First-principles data

r²SCAN predicts that Ag2InF5 (Cmcm, No. 63) has an energy separation between the two highest valence bands of 0.08 eV.
r²SCAN predicts that Ca2Pd3O8 (C2/m) has an energy separation between the two highest valence bands of 0.05 eV.